Simulation summary

The oxygen 1s core state in Ruddlesden-Popper ZrBa2O4 in No. 139 (reference: IrO2, in space group 136) was studied in r²SCAN, where its binding energy relative to the valence band maximum equals 527.50 eV, its core-level ΔEb equals -2.50 eV, its initial-state CLS equals -3.88 eV and its core-level shift due to final-state effects equals 1.38 eV.

The vanadium 2p core state in beta-vanadium(V) oxide in No. 11 (reference: vanadium, in space group 229) was studied in r²SCAN, where its binding energy relative to the valence band maximum equals 514.45 eV, its core-level ΔEb equals 2.35 eV, its initial-state CLS equals 0.81 eV and its core-level shift due to final-state effects equals 1.55 eV.